Within r2SCAN+rVV10, NiTiK2H6 (P4/mmm) is found to have a volume of 11 Å³/atom. cesium strontium iodide (R-3) was studied in r2SCAN+rVV10, where its shear modulus equals 3.1 GPa and its Young's modulus equals 8.2 GPa. BeRb2SiO4 (Cmc21) was studied in HSE06, where its theoretical band gap equals 6.1 eV. LuNa2O2 (R-3m) was studied in r2SCAN+rVV10, where its formation energy equals -2.4 eV/atom.